Computed values

[GGA-PBEsol] Sr2HfO4 (#55), (001) plane strained biaxially by -3% (remark: without LO-TO splitting): highest zone-center phonon = 659 cm-1
[PET-OMat-S (machine-learned potential)] Ag2ZrP2 (#164) (remark: without LO-TO splitting): highest zone-center phonon = 274 cm-1
[HSE06] RhSn2 (I4/mcm), +1% biaxial strain in the (110) plane (remark: without LO-TO splitting): highest zone-center phonon = 226 cm-1
[HSE06] AlNbO4 (F-43m) (remark: without LO-TO splitting): highest zone-center phonon = 1065 cm-1